- cerium-doped Ga$_{2}$O$_{3}$ in the α (R-3c) phase (Ce on 6.25% of Ga sites, 2.6×10²¹ Ce atoms per cm³), periodic array of neutral dopants, at the undoped r2SCAN lattice, no spin-orbit coupling: DFT (r2SCAN) (remark: not checked against measurements; dopant states pin the Fermi level, so the carrier count is an estimate) calculated majority-spin in-gap impurity band centroid above the valence band edge 0.23 eV, calculated lower edge of the majority-spin in-gap impurity band relative to the VBM 0.05 eV, calculated in-gap impurity band (IB) upper edge for majority spin (VBM = 0) 0.34 eV, occupancy of the majority-spin in-gap impurity band 100 %, Ce contribution to the majority-spin impurity band in the band gap 7 %, total projected weight on Ce's neighbors of the in-gap impurity states in the majority spin channel 45 %
- cubic BN (F-43m) containing 2.7×10²¹ cm⁻³ substitutional C on B sites (3.12% site fraction), periodic array of neutral dopants, at the undoped r2SCAN lattice, site symmetry 3m, no spin-orbit coupling: LAK on r2SCAN geometries (remark: not checked against measurements; the valence band edge is ill-defined) calculated majority-spin in-gap impurity band centroid above the valence band edge 3.52 eV, calculated lower edge of the majority-spin in-gap impurity band relative to the VBM 3.22 eV, calculated in-gap impurity band (IB) upper edge for majority spin (VBM = 0) 3.64 eV, occupancy of the majority-spin in-gap impurity band 100 %, C contribution to the majority-spin impurity band in the band gap 46 %, total projected weight on C's neighbors of the in-gap impurity states in the majority spin channel 33 %
- F-43m AlSb containing 5.4×10²⁰ cm⁻³ of Ge_Al defects (3.12% of Al sites), periodic array of neutral dopants, at the undoped r2SCAN+rVV10 lattice, no spin-orbit coupling: DFT (r2SCAN) (remark: not checked against measurements) calculated majority-spin in-gap impurity band centroid above the valence band edge 1.13 eV, calculated lower edge of the majority-spin in-gap impurity band relative to the VBM 0.75 eV, calculated in-gap impurity band (IB) upper edge for majority spin (VBM = 0) 1.24 eV, occupancy of the majority-spin in-gap impurity band 63 %, Ge contribution to the majority-spin impurity band in the band gap 20 %, total projected weight on Ge's neighbors of the in-gap impurity states in the majority spin channel 49 %
- AlP (F-43m) with O on 1.56% of the P sites (3.8×10²⁰ cm⁻³), periodic array of neutral dopants, at the undoped r2SCAN lattice, site symmetry 3m, no spin-orbit coupling: TASK on r2SCAN geometries (remark: not checked against measurements) calculated majority-spin in-gap impurity band centroid above the valence band edge 1.53 eV, calculated lower edge of the majority-spin in-gap impurity band relative to the VBM 1.40 eV, calculated in-gap impurity band (IB) upper edge for majority spin (VBM = 0) 1.57 eV, occupancy of the majority-spin in-gap impurity band 100 %, O contribution to the majority-spin impurity band in the band gap 13 %, total projected weight on O's neighbors of the in-gap impurity states in the majority spin channel 37 %
- N-substituted 2H-MoTe$_{2}$ (P63/mmc, 1% of Te replaced, N_N = 2.6×10²⁰ cm⁻³), bulk layered crystal, periodic array of neutral dopants, at the undoped r2SCAN+rVV10 lattice, no spin-orbit coupling: r2SCAN on r2SCAN+rVV10 geometries (remark: not checked against measurements; its carriers are neither clearly free nor bound; the valence band edge is ill-defined) calculated majority-spin in-gap impurity band centroid above the valence band edge 0.10 eV, calculated lower edge of the majority-spin in-gap impurity band relative to the VBM 0.07 eV, calculated in-gap impurity band (IB) upper edge for majority spin (VBM = 0) 0.11 eV, occupancy of the majority-spin in-gap impurity band 95 %, N contribution to the majority-spin impurity band in the band gap 6 %, total projected weight on N's neighbors of the in-gap impurity states in the majority spin channel 13 %
- Nb-doped MgZnO$_{2}$ (Pmc2₁) with 3.12% of the Zn sites replaced by Nb (6.6×10²⁰ cm⁻³), ordered alloy, periodic array of neutral dopants, at the undoped r2SCAN lattice, no spin-orbit coupling: TASK on r2SCAN geometries (remark: not checked against measurements) calculated majority-spin in-gap impurity band centroid above the valence band edge 3.15 eV, calculated lower edge of the majority-spin in-gap impurity band relative to the VBM 3.14 eV, calculated in-gap impurity band (IB) upper edge for majority spin (VBM = 0) 3.16 eV, occupancy of the majority-spin in-gap impurity band 100 %, Nb contribution to the majority-spin impurity band in the band gap 81 %, total projected weight on Nb's neighbors of the in-gap impurity states in the majority spin channel 15 %
- Cl-substituted 2H-MoS$_{2}$ (P63/mmc, 2.08% of S replaced, N_Cl = 7.7×10²⁰ cm⁻³), bulk layered crystal, periodic array of neutral dopants, at the undoped r2SCAN+rVV10 lattice, site symmetry m, no spin-orbit coupling: HSE06 on r2SCAN+rVV10 geometries (remark: not checked against measurements; another form is close in energy, and other methods may prefer it) calculated majority-spin in-gap impurity band centroid above the valence band edge 0.48 eV, calculated lower edge of the majority-spin in-gap impurity band relative to the VBM 0.38 eV, calculated in-gap impurity band (IB) upper edge for majority spin (VBM = 0) 0.52 eV, occupancy of the majority-spin in-gap impurity band 100 %, Cl contribution to the majority-spin impurity band in the band gap 10 %, total projected weight on Cl's neighbors of the in-gap impurity states in the majority spin channel 61 %
- titanium-doped Ga$_{2}$O$_{3}$ in the α (R-3c) phase (Ti on 6.25% of Ga sites, 2.6×10²¹ Ti atoms per cm³), periodic array of neutral dopants, at the undoped r2SCAN lattice, site symmetry 1, no spin-orbit coupling: LAK on r2SCAN geometries (remark: not checked against measurements; another form is close in energy, and other methods may prefer it) calculated majority-spin in-gap impurity band centroid above the valence band edge 3.87 eV, calculated lower edge of the majority-spin in-gap impurity band relative to the VBM 3.86 eV, calculated in-gap impurity band (IB) upper edge for majority spin (VBM = 0) 3.88 eV, occupancy of the majority-spin in-gap impurity band 100 %, Ti contribution to the majority-spin impurity band in the band gap 88 %, total projected weight on Ti's neighbors of the in-gap impurity states in the majority spin channel 6 %
- Fd-3m Si_(1−x)Cd_x with x = 1.56% (7.7×10²⁰ substitutional Cd atoms per cm³), periodic array of neutral dopants, at the undoped r2SCAN lattice, no spin-orbit coupling: TASK on r2SCAN geometries (remark: not checked against measurements; its carriers are neither clearly free nor bound; the valence band edge is ill-defined) calculated majority-spin in-gap impurity band centroid above the valence band edge 0.10 eV, calculated lower edge of the majority-spin in-gap impurity band relative to the VBM -0.09 eV, calculated in-gap impurity band (IB) upper edge for majority spin (VBM = 0) 0.34 eV, occupancy of the majority-spin in-gap impurity band 75 %, Cd contribution to the majority-spin impurity band in the band gap 15 %, total projected weight on Cd's neighbors of the in-gap impurity states in the majority spin channel 24 %